Calculations on a surface Hf atom (bonded to 4 O, 2 F and H; 1.1 Å below the adsorbate-free surface's top heavy atom) beside intact adsorbed B2H6 on fluorine-terminated m-HfO2(001) with a bridging F density of 7.6 nm⁻² (adsorbate coverage of 0.95 per nm²) with HSE06 ΔSCF on r2SCAN+rVV10 geometries (remark: its lab check passed, but had no case like this; one of several forms of this termination; the surface is metastable, as it has a lower form; at best metastable, as a reacted form is lower; less sure for a transition metal in a compound) yield a Hf 4f7/2 binding energy shift relative to the substrate peak of 0.17 eV.